When the Σ5 (310)[001] symmetric tilt grain boundary in rock-salt TaC is calculated with LAK + Landauer transport (remark: the same calculation in r2SCAN missed its lab check on pure metals' clean boundaries), the specific resistance is 3.67 fΩ m², the mean electron reflection probability is 78.9 % and the Landauer conductance per area is 0.2149 ×10¹⁵ S/m².